| crystal | system | method | remark | result |
|---|---|---|---|---|
| a free-standing (110) film of 6 cation layers cut from tetragonal (P42/nmc) Hf0.5Zr0.5O2 | indexed on a 3.6 × 3.6 × 5.2 Å cell, Hf and Zr in alternate planes, with 1 HCl taken up on each face per 26 Å² cell | HSE06 on r2SCAN+rVV10 geometries | not checked against measurements; it may have no barrier to the lower form; only metastable | γ_surf (mean of both faces, relative to the crystal and free HCl at 0 K) 0.82 J/m²; energy above the monoclinic bulk (space group P21/c), with HCl referenced to the free molecule at 0 K 349.2 meV per cation; [E(slab + n HCl) − E(bare slab) − n E(HCl)]/n -1.618 eV |
| antipolar o-ZrO2 (211) film (Pbca, freestanding, 5 cation layers thick) | indices based on a 10.1 × 5.3 × 5.1 Å unit cell, +1.5% in-plane biaxial strain, no adsorbates | r2SCAN+rVV10 | not checked against measurements | γ_surf (mean of both faces, relative to the equally strained crystal) 1.54 J/m²; excess energy over the strain-free bulk monoclinic polymorph (P21/c) 490.4 meV per cation; bulk energy difference ΔE (equally strained parent crystal minus unstrained monoclinic P21/c) 39.2 meV per cation; absolute electrostatic potential energy difference between the vacuum regions on either side of the slab 0.00 eV |
| freestanding (110)-oriented tetragonal HfO2 (P42/nmc) thin film with a thickness of 4 cation layers | hkl relative to a 3.6 Å × 3.6 Å × 5.2 Å cell, unpassivated, symmetry enforced | one-shot HSE06 on r2SCAN+rVV10 orbitals and geometries | not checked against measurements; keeps its phase only while its symmetry is held | γ_surf (mean of both faces) 2.10 J/m²; energy with respect to the bulk monoclinic (P21/c) phase 1007.8 meV per cation |